Computed values

[PET-OMAD, Reuss's bound at 300 K (on a structure that the potential relaxed and DFT didn't)] trigonal Nb₂C (niobium subcarbide) (P3̄m1, no. 164): Reuss bulk modulus at 300 K from a machine-learning interatomic potential = 184 GPa
[a learned potential, Reuss's bound at 300 K, on a structure that the potential relaxed and DFT didn't] Tm2Ag4Zn3 (C2/m): Reuss bulk modulus at 300 K from a machine-learning interatomic potential = 84.9 GPa